First-principles data

CCN adsorbed on Al/Sc-terminated Al3Sc(111) | r2SCAN+rVV10//rev-vdW-DF2 (remark: the same calculation in rev-vdW-DF2 missed its lab check) | formation energy (against CH4(g), NH3(g) and H2(g)) 3.63 eV
substitutional nitrogen impurity (N_O) in an amorphous oxide of Ga and Zn in the atomic ratio 1:1, O site, originally CN = 3 with r(O–Ga) = 1.83, 1.84 Å and r(O–Zn) = 1.98 Å, EC − EF = 0, w.r.t. ½N₂ and ½O₂ | r²SCAN (remark: a learned potential made the glass; not checked against measurements, and a related check on crystals missed; one site in one model; the holes would rather be in the valence band) | formation energy (charge +1) 6.81 eV
CCN(ads) on IrSi(011) (b < a < c setting) with outermost Si layer | rev-vdW-DF2 (remark: this method missed its lab check) | formation energy (against CH4(g), NH3(g) and H2(g)) 4.52 eV
Mo((CH3)3CN)2(N(CH3)2) adsorbed on Si-terminated Mo3Si(110) | rev-vdW-DF2 (remark: this method missed its lab check) | formation energy (against Mo(s), CH4(g), NH3(g) and H2(g)) 5.68 eV
CH3CH2CHC adsorbed on Ru(10-11) | rev-vdW-DF2 (remark: this method missed its lab check) | formation energy (against CH4(g) and H2(g)) 2.10 eV
Cu(cod) adsorbed on Cu(111), cod: 1,5-cyclooctadiene | rev-vdW-DF2 (remark: this method missed its lab check) | formation energy (against Cu(s), CH4(g) and H2(g)) 7.43 eV
SiF(CH₃)₂/Ir(111) | optB88-vdW//rev-vdW-DF2 (remark: the same calculation in rev-vdW-DF2 missed its lab check) | formation energy (against CH4(g), SiH4(g), HF(g) and H2(g)) -2.32 eV
interstitial oxygen in amorphous indium gallium zinc oxide (In:Ga:Zn = 4:1:1), at a site where it rests at charge 0 as a peroxide ion, with O bonded to In at 2.12 Å, In at 2.29 Å, and O bonded to Ga at 2.07 Å, In at 2.17 Å, In at 2.49 Å, Fermi level at the conduction band minimum, against ½O2 | DD-PBE0 (remark: a learned potential made the glass; not checked against measurements, and a related check on crystals missed; a single hole may be bound too weakly; one site in one model) | formation energy (charge -1) -0.15 eV